Calculated properties

alpha-aluminium oxide, Mg-vacancy pair (Mg_Al–V_Al), charge -1, spin 1/2, about C1 symmetry, nucleus: Al with 6 O at 1.85 to 1.96 Å, 3.98 Å from the atom with the most spin | r2SCAN on HSE06 geometries (remark: the ground state is unsure; the isotropic part lacks core polarization) | isotropic ²⁷Al hyperfine coupling a 5.31 MHz | axial ²⁷Al hyperfine coupling b (A∥ = a + 2b) 1.96 MHz
wurtzite AlN (P63mc), Ge on Al's site, charge 0, spin 1/2, about Cs symmetry, nucleus: Al with 4 N at 1.89 to 1.91 Å, 2.94 Å from the atom with the most spin, mean of 2 alike | r2SCAN on HSE06 geometries (remark: this charge is never the stable one; the isotropic part lacks core polarization) | isotropic ²⁷Al hyperfine coupling a -11.2 MHz | axial ²⁷Al hyperfine coupling b (A∥ = a + 2b) 1.19 MHz